[PBEsol+D3] monoclinic Ga2Al2N3As in Pm, monoclinic: average DOS within approximately ±0.2 eV of the Fermi level = 0.054 states/eV per atom
[LDA] tetragonal RuCoSi4 in P4/mmm, tetragonal: average DOS within approximately ±0.2 eV of the Fermi level = 0.410 states/eV per atom
[LAK] hexagonal ZrN in P6_3/mmc, hexagonal: average DOS within approximately ±0.2 eV of the Fermi level = 0.270 states/eV per atom
[GFN1-xTB (tight binding)] HfZrNb2Se8, 2D sheet: average DOS within approximately ±0.2 eV of the Fermi level = 1.151 states/eV per atom
[LDA] HfZrSn2Te8, 2D sheet, -0.75% in-plane biaxial strain: average DOS within approximately ±0.2 eV of the Fermi level = 0.376 states/eV per atom
[PBE] monoclinic WMo3N4 in C2/m, monoclinic, strained +4.5% in shear between [100] and [010]: average DOS within approximately ±0.2 eV of the Fermi level = 0.464 states/eV per atom, strain energy = 16.44 meV per atom, shearing stress = 11.47 GPa
[PBE] orthorhombic Co2PtPd in Cmmm, orthorhombic: average DOS within approximately ±0.2 eV of the Fermi level = 1.191 states/eV per atom, Fermi-surface average of v_F = 3.147 10⁵ m/s, spin polarization near the Fermi level = -70.33 %, max. atomic spin moment m_s = 1.906 μB, polarization-averaged intraband plasma energy = 6.232 eV, mean ρ_0 × λ over crystal directions = 6.820 10⁻¹⁶ Ω m²
[LDA] tetragonal V2O5 in I4/mmm, tetragonal, fixed Ta2O5 cell: average DOS within approximately ±0.2 eV of the Fermi level = 0.405 states/eV per atom